DFT results

zinc-blende GaAs in F-43m, interstitial W, charge +3, spin 3/2, about Td symmetry, nucleus: As with 4 Ga at 2.44 to 2.45 Å, 8.52 Å from the atom with the most spin, mean of 12 alike by HSE (remark: the isotropic part lacks core polarization; in a test radical the isotropic part was over 25% off the all-electron value) -> isotropic part of the ⁷⁵As hyperfine interaction 0.95 MHz, ⁷⁵As anisotropic hyperfine constant b (A∥ = a + 2b) 0.22 MHz